DFT results

β-Ga2O3 (space group C2/m), Mg on Ga's site next to N on O's site, charge +3, spin 1/2, on the O site with 3 Ga at a mean 1.91 Å and the Ga site with 6 O at a mean 2.00 Å, about C1 symmetry, nucleus: Ga with 3 O at 1.78 to 1.81 Å and 1 N at 2.17 Å, 2.17 Å from the atom with the most spin by r2SCAN on HSE06 geometries (remark: the isotropic part lacks core polarization; in a test radical the isotropic part was over 25% off the all-electron value) => isotropic ⁶⁹Ga hyperfine coupling a -32.4 MHz, axial ⁶⁹Ga hyperfine coupling b (A∥ = a + 2b) 3.32 MHz
gallium nitride (GaN), Fe(Ga)–Nᵢ, charge 0, spin 2, about Cs symmetry, nucleus: Ga with 4 N at 1.93 to 1.96 Å, 3.18 Å from the atom with the most spin, mean of 2 alike by hybrid DFT (HSE06) (remark: the isotropic part lacks core polarization) => isotropic ⁶⁹Ga hyperfine coupling a 5.92 MHz, axial ⁶⁹Ga hyperfine coupling b (A∥ = a + 2b) 0.93 MHz